Computed values

crystal; case; method; remark; result
ruthenium (0001) with 100% of its fcc hollows filled by adsorbed H; "reaction BuSH → SBu* + H* (by S-H scission; BuSH = butanethiol), 1.01 nm² cell"; rev-vdW-DF2//r2SCAN+rVV10; not checked against measurements; energy change of reaction from isolated reactants to adsorbed products 0.22 eV
hydrogen-covered silicon (110) surface; reaction H(g) + H* → H2(g) (abstraction by a radical) at a surface Si atom, 1.25 nm² cell; r2SCAN+rVV10; not checked against measurements; "reaction energy after desorption of the gaseous product, relative to the separated reactants -1.18 eV; product-complex energy relative to the separated reactants (products adsorbed, not yet desorbed) -1.21 eV; desorption energy of the gaseous product 0.03 eV"
bare Ge(001)-2×1 surface; "reaction GeCl2(g) → GeCl2* (addition to dangling bonds; the Ge atom bridges the two sites) at neighbouring atoms of two dimers in one row (bare Ge and bare Ge), 2.56 nm² cell"; RPBE//r2SCAN+rVV10; not checked against measurements; reaction energy relative to the separated reactants -0.66 eV
elementary step Al(C2H5)3Cl* → Al(C2H5)3* + Cl* at the Al/Ir-terminated (110) surface of IrAl; -; rev-vdW-DF2; "this method puts whole depositions too far uphill; a bond is so stretched that an adsorbate may be little more than its pieces"; energy change of the surface reaction, each species adsorbed on its own -0.21 eV
a-SiO2 slab with 4.1 surface OH per nm²; "reaction O-H* + MoOCl4 → O-MoOCl3* + HCl at a full inhibitor layer of butylphosphonic acid (bound by BuPO3H2 + OH* → PC4H10O3* + H2O; 3.4 per nm²), 1.45 nm² cell"; HSE06-D3(BJ)//r2SCAN+rVV10; "not checked against measurements; one patch of a glass that a learned potential made; the slab has a lower form"; overall energy change of reaction from isolated reactants to isolated products 0.92 eV
reaction SiCl3N(CH3)2* → SiCl2N(CH3)2* + Cl* on Si-terminated ZrSi2(021) (axes c < a < b); -; r2SCAN+rVV10//rev-vdW-DF2; not checked against measurements; energy change of the surface reaction, each species adsorbed on its own -1.51 eV
bare MgO(100); etch step COF2(g) → COF (on 1 Mg and 1 O) + F (on 2 Mg) (COF2 breaking its C-F bond), 1.41 nm² cell; r2SCAN+rVV10; "not checked against measurements; the product is barely a minimum"; reaction energy from separated reactants to product -0.79 eV
surface reaction CH2CHCH(ads) + O(ads) → CHCHCH(ads) + OH(ads) on Mo(110); -; rev-vdW-DF2; not checked against measurements; energy change of the surface reaction, each species adsorbed on its own 0.68 eV
amorphous Si3N4 with 4.3 NH2 and 4.3 NH per nm²; etch step (*N)3SiF + HF(g) → (*N)2SiF2 + *NH (HF breaking the Si-N back bond), at the Si that starts bonded to F at 1.60, N at 1.73, N at 1.76 and N at 1.78 Å, whose 1.78 Å bond breaks, 1.16 nm² cell; HSE06-D3(BJ)//r2SCAN+rVV10; "not checked against measurements; its edge-sharing tetrahedra may be unusually reactive; one patch of a glass that a learned potential made; one site of one small amorphous model; the surface is metastable, as it has a lower form"; reaction energy from separated reactants to product -1.93 eV
reaction Hf(N(CH3)2)(NH2)* → Hf(N(CH3)2)* + NH2* on Hf/N-terminated HfN(100); -; RPBE//rev-vdW-DF2; "this method puts whole depositions too far uphill; the program warned about an electronic state"; energy change of the surface reaction, each species adsorbed on its own 1.39 eV
BOC(CH3)(CHC(CH3)(O))* → acac* + B* on the Co(0001) surface; acac: acetylacetonate; r2SCAN+rVV10//rev-vdW-DF2; not checked against measurements; energy change of the surface reaction, each species adsorbed on its own 0.81 eV
bare Cu(100) surface; "reaction BuSH → SBu* + H* (by S-H scission; BuSH = butanethiol), 1.01 nm² cell"; r2SCAN+rVV10; not checked against measurements; reaction energy to the adsorbed products relative to the separated reactants (annealed surface) -2.46 eV
elementary step CH3NHCH2CH* → CH3NCH2CH* + H* at the Ni/Si-terminated (111) surface of NiSi; -; RPBE//rev-vdW-DF2; not checked against measurements; energy change of the surface reaction, each species adsorbed on its own -0.49 eV
elementary step CH3O* → HCHO* + H* at the Al/Ni-terminated (110) surface of NiAl; -; rev-vdW-DF2; not checked against measurements; energy change of the surface reaction, each species adsorbed on its own 0.61 eV
native copper oxide modeled as Cu2O(100) with 5.6 bridging OH nm⁻²; reaction O-H* + Si(nPr)(OMe)3 → O-Si(nPr)(OMe)2* + MeOH (Si(nPr)(OMe)3 = trimethoxy(propyl)silane), 1.43 nm² cell; rev-vdW-DF2//r2SCAN+rVV10; not checked against measurements; "energy change of reaction from isolated reactants to adsorbed products -1.10 eV; overall energy change of reaction from isolated reactants to isolated products -0.58 eV; desorption energy of the gaseous by-product 0.52 eV"
reaction Ir(EtCp)(cod)* + H* → Ir(cod)* + EtCpH* on Ir(111); EtCpH: 1-ethylcyclopentadiene, cod: 1,5-cyclooctadiene; RPBE//rev-vdW-DF2; this method puts whole depositions too far uphill; energy change of the surface reaction, each species adsorbed on its own -1.40 eV
Ti(CH3)Cl3(ads) → TiCl3(ads) + CH3(ads) on C49-TiSi2(021) (Si termination, a < c < b); -; RPBE//rev-vdW-DF2; "this method puts whole depositions too far uphill; the surface itself rearranges"; energy change of the surface reaction, each species adsorbed on its own -0.97 eV
loss of the N(CH3)2 ligand from Al(N(CH3)2)Br2* to form AlBr2* and N(CH3)2* on the Al-terminated (110) surface of Al3Ti; -; rev-vdW-DF2; this method puts whole depositions too far uphill; energy change of the surface reaction, each species adsorbed on its own 0.25 eV
a-HfO2 slab with 6.7 surface OH per nm²; "reaction Hf(NMe2)4 → HfC8H24N4(H)* (in which the surface's O-H bond parts, with what it took from the surface in brackets; Hf(NMe2)4 = tetrakis(dimethylamido)hafnium) at a full inhibitor layer of butylphosphonic acid (bound by BuPO3H2 + OH* → PC4H10O3* + H2O; 3.3 per nm²), less one molecule per cell,, 1.19 nm² cell"; HSE06-D3(BJ)//r2SCAN+rVV10; "not checked against measurements; one patch of a glass that a learned potential made"; energy change of reaction from isolated reactants to adsorbed products -1.65 eV
dissociation of Si(CH3)2(OC(CH3)(CHC(CH3)(O)))* into acac* and Si(CH3)2* on the Ni(111) surface; acac: acetylacetonate; rev-vdW-DF2; not checked against measurements; energy change of the surface reaction, each species adsorbed on its own 0.30 eV
reaction Ti(N(CH3)2)(NH3)(Cp)* → Ti(HN(CH3)2)(NH2)(Cp)* on N/Ti-terminated TiN(100); -; optB88-vdW//rev-vdW-DF2; this method puts whole depositions too far uphill; energy change of the surface reaction, each species adsorbed on its own -0.01 eV
splitting of chemisorbed Al(C2H5)3Cl into adsorbed Al(C2H5)3 and a chlorine adatom on Al-terminated θ-CuAl2(001); -; optB88-vdW//rev-vdW-DF2; this method puts whole depositions too far uphill; energy change of the surface reaction, each species adsorbed on its own -0.03 eV
dissociation of adsorbed HCO into adsorbed CO and H on Pt(111); -; rev-vdW-DF2; not checked against measurements; energy change of the surface reaction, each species adsorbed on its own -1.01 eV
amorphous InGaZnO4; reaction Zn-O + H2O → Zn-OH + H-O of one molecule with one Zn-O bond, at one 1.89 Å bond picked as typical, with the attacked Zn bonded to 4 O, and the leaving O to 2 Ga and 1 Zn at angles of 114° and 128° to the bond; r2SCAN+rVV10; "this method missed its lab check on reaction energies; a learned potential made the glass; other bonds change too; the search is unsure in glasses with a metal; the attacked bond doesn't fully break"; E(product) − E(empty glass) − E(free molecule) -0.04 eV
bare W(110); "reaction Hf(MeCp)2Me(OMe) → C14H19HfO* + H* (by C-H scission; Hf(MeCp)2Me(OMe) = methoxo(methyl)bis(methylcyclopentadienyl)hafnium) at a full inhibitor layer of pyridine (bound by pyridine → C5H4N* + ½ H2; 4.7 per nm²), 1.48 nm² cell"; r2SCAN+rVV10; "not checked against measurements; a product has no bond to the surface, and might desorb; the inhibitors move aside, over an unknown barrier"; energy change of reaction from isolated reactants to adsorbed products 0.31 eV
elementary step cyclo[C(CH2CH3)(SiI)CHCHCHCH]* → C5H4Et* + SiI* on δ-Ni2Si(100) (Ni termination, cell axes b < a < c); -; optB88-vdW//rev-vdW-DF2; "not checked against measurements; a bond is so stretched that an adsorbate may be little more than its pieces"; energy change of the surface reaction, each species adsorbed on its own -0.45 eV
*SiClI → *SiCl + *I on t-WSi2(112) (tetragonal phase, Si-terminated); -; rev-vdW-DF2; not checked against measurements; energy change of the surface reaction, each species adsorbed on its own -0.26 eV
surface decomposition of CH3* to CH2* + H* on the Si termination of TaSi2(10-12); -; r2SCAN+rVV10//rev-vdW-DF2; "not checked against measurements; the surface itself rearranges"; energy change of the surface reaction, each species adsorbed on its own 0.18 eV
the reaction CNH2* → NH2* + C* on Rh(111); -; optB88-vdW//rev-vdW-DF2; not checked against measurements; energy change of the surface reaction, each species adsorbed on its own 0.34 eV
a-Al2O3 slab with 7.2 surface OH per nm²; "reaction O-H* + Mo(NtBu)2(NMe2)2 → O-Mo(NtBu)2(NMe2)* + HNMe2 (Mo(NtBu)2(NMe2)2 = bis(tert-butylimido)bis(dimethylamido)molybdenum) at a full inhibitor layer of ethanol (bound by EtOH + OH* → C2H5O* + H2O; 5.4 per nm²), 1.11 nm² cell"; HSE06-D3(BJ)//r2SCAN+rVV10; "not checked against measurements; a surface atom is drawn up, over an unknown barrier; one patch of a glass that a learned potential made; the separated products may be too high; the slab has a lower form"; overall energy change of reaction from isolated reactants to isolated products 1.27 eV
reaction chain-C6* → CCCC* + C2* on Al-terminated γ-TiAl(110); chain-C6: a chain of bare carbon atoms; optB88-vdW//rev-vdW-DF2; not checked against measurements; energy change of the surface reaction, each species adsorbed on its own 0.46 eV
hydrogenated amorphous silicon nitride (SiN:H) with 20% H (modelled as Si44N62H26); reaction Si-H + HBr → Si-Br + H2 of one molecule with one Si-H bond, at one 1.48 Å bond picked for a low transition state, with the attacked Si bonded to H at 1.48, N at 1.74, N at 1.75 and N at 1.78 Å, and the leaving H to 1 Si; r2SCAN+rVV10; "this method missed its lab check on reaction energies; the glass is a bond-switching model"; reaction energy ΔE (from the isolated molecule and bare glass, byproduct released as gas, negative if favorable) -0.85 eV